Calculated properties

SiCl2OC(CH3)(CHC(CH3)(O)) adsorbed on Si-terminated IrSi(011) (axes b < a < c) was studied in rev-vdW-DF2 (remark: some starts fell apart, so it may be short-lived), where its net adsorbate charge (Bader partitioning of the electron density) equals -1.16 e, its ΔΦ (after minus before adsorption) at one adsorbate per 1.57 nm² equals -0.01 eV and its top harmonic vibrational frequency of the adsorbed species equals 3067 cm-1. Within rev-vdW-DF2, the cyclo[CCHCHCHCH] surface species on nickel (111) is found to have a net adsorbate charge (Bader partitioning of the electron density) of -0.49 e, a ΔΦ (after minus before adsorption) at one adsorbate per 0.85 nm² of -0.75 eV and a top harmonic vibrational frequency of the adsorbed species of 3104 cm-1.